DFT results

Q: What does HSE06+SOC give for electrons in monoclinic Bi2 Ca2 O2 S3 [C2/m, #12]?
A: The Seebeck coefficient (1e+18 cm⁻³ doping, 600 K) is -666 uV/K, the Seebeck coefficient (1e+19 cm⁻³ doping, 600 K) is -468 uV/K, the Seebeck coefficient (1e+20 cm⁻³ doping, 600 K) is -269 uV/K and the Seebeck coefficient (1e+21 cm⁻³ doping, 600 K) is -70 uV/K.

Q: What does HSE06+SOC give for CuAlHfS4 [Imma]?
A: The intrinsic carrier density at 600 K is 1.1e+15 per cm³ and the intrinsic carrier density at 900 K is 8.1e+16 per cm³.

Task: estimate the r²SCAN result for orthorhombic B2 O6 S1 [Ibam, #72].
Answer: averaged B self-IFC 489 N/m, averaged S self-IFC 1248 N/m and averaged O self-IFC 435 N/m

Q: What does HSE06+SOC give for orthorhombic Ge2 S3 [Pnma, #62]?
A: The 600 K thermoelectric power (TEP) without doping is -146 uV/K and the 900 K thermoelectric power (TEP) without doping is -129 uV/K.

Task: estimate the r²SCAN result for langasite-type Ba3Ga2Ge4O14 (evaluated at temperature T = 300 K).
Answer: frequency below which phonons contribute 50% of κ_L 50 cm^-1 and frequency below which phonons contribute 90% of κ_L 127 cm^-1

Q: What does r²SCAN give for TiOF2 [C2221]?
A: The NLO coefficient d_powder is 0.26 pm/V, the largest second-harmonic generation d coefficient for all-parallel polarisations is 0.35 pm/V and the Miller's ratio is 0.013 pm/V.

Q: What does r2SCAN+SOC give for holes in orthorhombic O6 Ta2 Zn1 [Imm2, #44]?
A: The (S²σ/τ)_max at T = 300 K is 12 ×10¹⁰ W/(m K² s), the (S²σ/τ)_max at T = 600 K is 28 ×10¹⁰ W/(m K² s) and the (S²σ/τ)_max at T = 900 K is 44 ×10¹⁰ W/(m K² s).

Task: estimate the r²SCAN result for monoclinic F1 Mo2 O7 Sc1 [P2/c, #13] (evaluated at temperature T = 300 K).
Answer: cubic anharmonic force as a percentage of the harmonic force at classical thermal displacements 15, percentage share of four-phonon interactions in the scattering of heat-conducting phonons 8 and tunnelling contribution as a percentage of thermal conductivity 12

Task: estimate the r2SCAN+rVV10 result for orthorhombic Ba1 Ca1 Mn1 Te3 [Cmcm, #63] (remark: has imaginary modes).
Answer: largest imaginary phonon frequency -11 cm^-1, max. phonon frequency 225 cm^-1 and ω_LO,max at Γ 225 cm^-1

Task: estimate the r2SCAN+SOC result for holes in SrCa3Hf4O12 [Pm].
Answer: (S²σ/τ)_max at T = 300 K 11 ×10¹⁰ W/(m K² s), (S²σ/τ)_max at T = 600 K 20 ×10¹⁰ W/(m K² s) and (S²σ/τ)_max at T = 900 K 24 ×10¹⁰ W/(m K² s)

Task: estimate the HSE06+SOC result for holes in tetragonal Ga2 S4 Te1 [I4/m, #87].
Answer: (S²σ/τ)_max at T = 300 K 7.9 ×10¹⁰ W/(m K² s), (S²σ/τ)_max at T = 600 K 23 ×10¹⁰ W/(m K² s) and (S²σ/τ)_max at T = 900 K 32 ×10¹⁰ W/(m K² s)

Task: estimate the r²SCAN result for beta-La2WO6 [P212121] (at 300 K).
Answer: lattice thermal conductivity along the a axis within a single 100 nm grain 0.91 W/m-K, b-axis κ_ph within one 100 nm crystallite 0.73 W/m-K and lattice thermal conductivity along the c axis within a single 100 nm grain 0.86 W/m-K